Ho(SeO3)F (#14) by r²SCAN => mean on site force constant (Ho) 234 N/m, mean on site force constant (Se) 548 N/m, mean on site force constant (O) 227 N/m, mean on site force constant (F) 118 N/m
Ga3PSe3 (#31) by r²SCAN => mean on site force constant (Ga) 160 N/m, mean on site force constant (P) 202 N/m, mean on site force constant (Se) 130 N/m
Sr4Ir6O19 (#197) by r²SCAN => mean on site force constant (Sr) 79 N/m, mean on site force constant (Ir) 625 N/m, mean on site force constant (O) 210 N/m
alpha-cobalt(II) pyrophosphate (#14) by r2SCAN+U => mean on site force constant (Co) 165 N/m, mean on site force constant (P) 1005 N/m, mean on site force constant (O) 365 N/m
Co3O2F4 (#14) by r2SCAN+U => mean on site force constant (Co) 265 N/m, mean on site force constant (O) 235 N/m, mean on site force constant (F) 112 N/m
InF2 (#15) by r²SCAN => mean on site force constant (In) 184 N/m, mean on site force constant (F) 95 N/m
RuSn2 (I4/mcm) by r²SCAN => mean on site force constant (Ru) 127 N/m, mean on site force constant (Sn) 113 N/m
Pu2Pd2In (P4/mbm) by r²SCAN => mean on site force constant (Pu) 86 N/m, mean on site force constant (Pd) 65 N/m, mean on site force constant (In) 59 N/m
BaMnGe (#129) by r²SCAN => mean on site force constant (Ba) 61 N/m, mean on site force constant (Mn) 78 N/m, mean on site force constant (Ge) 87 N/m
Cu3In3O8 (#14) by r²SCAN => mean on site force constant (Cu) 280 N/m, mean on site force constant (In) 234 N/m, mean on site force constant (O) 199 N/m
ordered Ga0.75Al0.25Sb (#215) by r2SCAN+rVV10 => mean on site force constant (Ga) 128 N/m, mean on site force constant (Al) 138 N/m, mean on site force constant (Sb) 153 N/m
cobaltic oxide (Co2O3) (#61) by r2SCAN+U => mean on site force constant (Co) 495 N/m, mean on site force constant (O) 333 N/m
GdYScSbO7 (#74) by r²SCAN => mean on site force constant (Gd) 178 N/m, mean on site force constant (Y) 192 N/m, mean on site force constant (Sc) 250 N/m, mean on site force constant (Sb) 623 N/m, mean on site force constant (O) 207 N/m
MgSb2O4 (P42/mbc) by r²SCAN => mean on site force constant (Mg) 174 N/m, mean on site force constant (Sb) 341 N/m, mean on site force constant (O) 208 N/m
SrPtGe3 (#107) by r²SCAN => mean on site force constant (Sr) 65 N/m, mean on site force constant (Pt) 156 N/m, mean on site force constant (Ge) 109 N/m
lithium cobalt phosphate (LiCoPO4) (#15) by r2SCAN+U => mean on site force constant (Li) 60 N/m, mean on site force constant (Co) 172 N/m, mean on site force constant (P) 1001 N/m, mean on site force constant (O) 334 N/m
Sr2Ca2Sb2O (#139) by r2SCAN+rVV10 => mean on site force constant (Sr) 65 N/m, mean on site force constant (Ca) 96 N/m, mean on site force constant (Sb) 83 N/m, mean on site force constant (O) 87 N/m
ScNbCo2Bi2 (#31) by r²SCAN => mean on site force constant (Sc) 129 N/m, mean on site force constant (Nb) 189 N/m, mean on site force constant (Co) 161 N/m, mean on site force constant (Bi) 187 N/m
Bi3ScO6 (#148) by r²SCAN => mean on site force constant (Bi) 202 N/m, mean on site force constant (Sc) 217 N/m, mean on site force constant (O) 128 N/m
SrCa4(PO4)3F (#173) by r²SCAN => mean on site force constant (Sr) 143 N/m, mean on site force constant (Ca) 120 N/m, mean on site force constant (P) 1033 N/m, mean on site force constant (O) 327 N/m, mean on site force constant (F) 72 N/m
Y6RuO12 (#148) by r²SCAN => mean on site force constant (Y) 221 N/m, mean on site force constant (Ru) 527 N/m, mean on site force constant (O) 171 N/m
Sc3N2 (P-3m1) by r²SCAN => mean on site force constant (Sc) 197 N/m, mean on site force constant (N) 184 N/m
PbAl2S4 (#66) by r²SCAN => mean on site force constant (Pb) 35 N/m, mean on site force constant (Al) 207 N/m, mean on site force constant (S) 140 N/m
Sr6MgRu2O12 (C2/m) by r²SCAN => mean on site force constant (Sr) 110 N/m, mean on site force constant (Mg) 195 N/m, mean on site force constant (Ru) 608 N/m, mean on site force constant (O) 174 N/m